crystal & case & theory & remark & energy of mixing from Sn2S3Se and Hf2S3Se as such sheets [meV/atom] \\
\hline
HfS$_{6}$Se$_{2}$Sn$_{3}$ & sheet & SCAN & doubtful: it includes the strain energy of another functional's geometry & 43.03 \\